HSE06 gives the neutral Mo_Si defect in MoRu2Si (space group P4/mmm) (32-atom cell, from the pure elements) (remark: doubtful: it includes the strain energy of another functional's geometry) a formation energy of 2.14 eV. r²SCAN gives F substituting for O (site 3 of 4) in Bi2Fe4O9 (space group Pbam) (1 in 18) (remark: not the ground state) a lattice constant a of 8.010 Å, a lattice constant b of 8.458 Å, a lattice constant c of 6.078 Å, a mean distance from the doped site to its 3 nearest neighbours of 2.143 Å and a change in volume per atom of 0.045 %. HSE06 predicts that a (11-20) film of InAl2NAs2 (about 8 Å thick (on the ordered crystal's own axes)) (remark: doubtful: the k-points may have missed a band edge, or a crossing of bands) has a computed band gap of 1.66 eV. LDA predicts that MgTiN2 (space group R-3m) (remark: doubtful: it includes the strain energy of another functional's geometry) has a formation energy of -1.71 eV per atom. r²SCAN gives the (11-20) surface of CaZrNi2Sb2 (space group R3m) (6.5 Å film) a computed smallest direct gap of 0.246 eV. HSE06 predicts that a (101) film of CaCoSb2 (about 8 Å thick (on the ordered crystal's own axes)) (remark: doubtful) has a largest spin moment on one atom of 1.745 μB. HISS gives Mo3Ru5 (space group P-6m2) a computed band gap of 0.00 eV. r²SCAN predicts that the neutral V_O defect (site 2 of 4) in AgSO4 (silver(II) sulphate) (space group P-1) (36-atom cell) has a density of states within about 0.4 eV of the Fermi level of 0.282 states/eV per atom. HSE06@PBE predicts that ZrSnS4 (space group Imma) has a computed band gap of 1.16 eV. vdW-DF-cx predicts that a sheet of Sn3Se4 (space group R-3m) (1 layer) (remark: doubtful) has a density of states within about 0.2 eV of the Fermi level of 0.479 states/eV per atom. EAM (force field) gives a (100)-oriented surface of Co2Ag2Cu3 (space group C2/m) (8.5 Å film) a surface energy of 1.64 J/m². PBEsol gives TiPt6Ga (space group P4/mmm) a density of states within about 0.4 eV of the Fermi level of 0.486 states/eV per atom.